Calculated properties

Calculations on Pt2Li2H5 (Imma, No. 74) with r²SCANh yield a formation energy of -0.38 eV atom⁻¹.

Calculations on Sc2GeTe4 (C2/m, No. 12) with r²SCAN+rVV10 yield a formation energy of -1.00 eV atom⁻¹.

Calculations on RuYB2 (Pnma, No. 62) with r2SCAN meta-GGA yield a formation energy of -0.65 eV atom⁻¹.

With r²SCAN+rVV10, we obtain for Ba3S4I2 (C2/m, No. 12) a formation energy of -1.78 eV atom⁻¹.